Bi6SnSe10(0001) slab (R-3m), Se termination above Bi, Se, Bi, Se, Se, Bi, Se and Sn, from the bulk band edges by r2SCAN+rVV10 → VBM depth below vacuum 5.66 eV
LuCuO2(01-12) slab (R-3m), O termination above LuCu, from the bulk band edges by HSE06 → VBM depth below vacuum 5.54 eV